Computed values

[r²SCAN ΔSCF on r²SCAN+rVV10 geometries] clean m-HfO2(-111), O atom (bonded to Mo) of intact adsorbed MoOCl4, adsorption density 0.76 nm⁻² (remark: not checked against measurements; less sure, as electrons probably drifted into a level that the hole pulls down): core-level O 1s binding-energy shift (relative to O bonded to Mo in gaseous MoOCl4) = -2.33 eV, final-state (screening) part of the O 1s shift (relative to O bonded to Mo in gaseous MoOCl4) = -1.33 eV
[PBEsol on HSE06 geometries] alpha-Al2O3 (R-3c), Ca on Al's site next to Hf on Al's site, charge +1, spin 1/2, about C1 symmetry, nucleus: Al with 6 O at 1.80 to 2.01 Å, 1.97 Å from the atom with the most spin (remark: the isotropic part lacks core polarization): isotropic ²⁷Al hyperfine coupling a = -12.7 MHz, axial ²⁷Al hyperfine coupling b (A∥ = a + 2b) = -0.58 MHz
[r²SCAN on r²SCAN+rVV10 geometries] Ru(0001) slab with an ordered (2×2) overlayer of O adatoms in threefold hcp positions (¼ monolayer), C atom (bonded to 3 H and C; C-C 1.53 Å; one of 3 alike) of intact adsorbed Hf(NEtMe)4, adsorption density 0.57 nm⁻² (remark: the hole is probably overscreened in this small cell; a charge-transfer final state, so the main line may lie higher): Bader charge of C (with the core hole, counting its charge) = -1.12 e, adsorbate's gain of Bader electrons with the core hole (which overstates the charge transfer) = 0.52
[rev-vdW-DF2] low-cristobalite SiO2(101) (single-silanol coverage: 4.9 nm⁻²), band of the bend of OH bonded to Si (mixed with the Si-O stretch of OH bonded to Si; motion of the slab's own bonds; 2 modes per cell) at the reacting site before the step O-H* + HfI4 → O-HfI3* + HI, cell area 1.6 nm² (remark: not checked against measurements): infrared intensity (per cell, field normal to the surface) = 21 km/mol
[r²SCAN molecular dynamics] rearranged form of bare β-Si3N4(0001), one impact of a neutral 15 eV Ar atom, incident along the normal, aimed at a point 0.1 Å from the highest Si atom, on a line that passes 0.10 Å from Si 0.6 Å below the top and 1.66 Å from N at the top, slab at 0 K, depths below the host's highest atom, negative above it (remark: one trajectory, not a mean): distance from the projectile to its nearest atom (at 68 fs) = 3.02 Å, distance from the projectile to its nearest atom (at 87.8 fs) = 3.37 Å, distance from the projectile to its nearest atom (at 106.7 fs) = 3.66 Å, distance from the projectile to its nearest atom (at 125.1 fs) = 4.03 Å